Within r2SCAN+D3(BJ), the (101) surface of YbPb (P4/mmm) (8.3 Å film) is found to have a work function of 3.58 eV. Within LDA, the (100) face of AlRh3 (No. 139) (3.8 Å thin film) is found to have a work function of 4.96 eV. Within r2SCAN+rVV10, the (100) face of C2NiSc (No. 129) (5.0 Å thin film) is found to have an electronic DOS in a window of about ±0.2 eV centered on the Fermi energy of 0.468 states/eV per atom. Within optB88-vdW, AlCo3Zr2 (No. 194) (remark: doubtful: the average over energy may be far from the value at the Fermi level itself, and can even change the other way) is found to have an electronic DOS in a window of about ±0.4 eV centered on the Fermi energy of 0.958 states/eV per atom. Within LDA, the (010) surface of AgCuO2 (P21/c) (9.8 Å film) is found to have a work function of 6.06 eV. Within MACE-MPA-0+D3(BJ) (machine-learned potential), AsGa2P (No. 26) is found to have an average volume per atom of 21.6 Å^3/atom. The (100) face of CHf3Sb (No. 63) (5.2 Å thin film) was studied in PBEsol, where its work function equals 3.67 eV. The (110) face of CoMn3 (No. 225) (7.9 Å thin film) was studied in HSE06, where its work function equals 3.85 eV.